Computed values

compound	symmetry	system	theory	remark	ΔE relative to the C2/c configuration [meV per atom]
Pb$_3$S$_2$Te	No. 12	Immm configuration	DFT-r2SCAN	-	4.645
Pb$_3$SSe$_2$	No. 12	Immm configuration	HSE12s	doubtful: it includes the strain energy of another functional's geometry	0.197
NaSbTe$_2$	No. 38	P1 site ordering, fraction of unlike pairs = 50%	DFT (LDA)	doubtful: it includes the strain energy of another functional's geometry	-37.04
aluminum tantalum carbide (Al$_2$TaC$_2$)	No. 44	-	DFT-HSE06	doubtful: it includes the strain energy of another functional's geometry	17.82
lutetium indium chloride (LuInCl$_6$)	No. 5	-	HSE06+D3	-	5.652
intermetallic NiPd$_3$Au$_3$Al	No. 21	-	DFT-PBEsol	-	-8.039